When HfZrCu (space group I4mm) is calculated with PET-MAD-S 1.6 (machine-learned potential), the lowest optical phonon at the zone centre (negative if imaginary) is 138.5 cm⁻¹.
We ran r²SCAN on Cs$_{2}$AgRhCl$_{6}$ (space group P$\bar{3}$m1) and found that its lowest optical phonon at the zone centre (negative if imaginary) is 39.94 cm⁻¹, its mean electronic relative permittivity is 3.144 and its long-wavelength refractive index (mean over directions) is 1.773.
We ran r²SCAN on Cd$_{2}$Zn$_{3}$S$_{2}$Se$_{3}$ (space group Imm2) (+0.5% biaxial strain in the (001) plane) and found that its lowest optical phonon at the zone centre (negative if imaginary) is 35.18 cm⁻¹, its mean electronic relative permittivity is 6.128 and its long-wavelength refractive index (mean over directions) is 2.476.
When Cd$_{3}$Zn$_{2}$STe$_{4}$ (space group Cm) (-2.4% biaxial strain in the (010) plane) is calculated with Stillinger-Weber (force field), the lowest optical phonon at the zone centre (negative if imaginary) is 58.33 cm⁻¹.
When CaIrSn (space group P4/nmm) (at 3 GPa) is calculated with HSE06, the lowest optical phonon at the zone centre (negative if imaginary) is 95.81 cm⁻¹.
When MgZn$_{7}$S$_{6}$Se$_{2}$ (space group P3m1) is calculated with r²SCAN, the lowest optical phonon at the zone centre (negative if imaginary) is 29.09 cm⁻¹, the mean lattice thermal conductivity at 300 K is 12.47 W/(m K), the lattice thermal conductivity across the c axis at 300 K is 14.37 W/(m K) and the mean lattice thermal conductivity at 300 K with a single isotope of each element is 12.99 W/(m K).
We ran optPBE-vdW on SnSi4Ge2C (space group Cm) and found that its lowest optical phonon at the zone centre (negative if imaginary) is 45.99 cm⁻¹.
When SrMo2Si2C (space group P4/mmm) (+1.2% shear strain between [100] and [001]) is calculated with r²SCAN, the lowest optical phonon at the zone centre (negative if imaginary) is 138.7 cm⁻¹.
We ran HSE06+D3(BJ) on Sc$_{3}$AsS$_{2}$Se$_{4}$ (space group Cm) (+2.25% uniaxial strain along [010]) and found that its lowest optical phonon at the zone centre (negative if imaginary) is 69.30 cm⁻¹.
When Si2S3O (space group C2) (+2% biaxial strain in the (010) plane) is calculated with r²SCAN, the lowest optical phonon at the zone centre (negative if imaginary) is 103.3 cm⁻¹.
We ran r²SCAN+D3(BJ)-ATM on Cs$_{5}$AuBr$_{4}$ (space group I4/mmm) and found that its lowest optical phonon at the zone centre (negative if imaginary) is 11.86 cm⁻¹, its mean electronic relative permittivity is 2.699, its long-wavelength refractive index (mean over directions) is 1.643 and its birefringence (extraordinary less ordinary index) is -0.019.
When Zr$_{2}$In (space group I4/mmm) is calculated with HSEsol, the lowest optical phonon at the zone centre (negative if imaginary) is 110.4 cm⁻¹.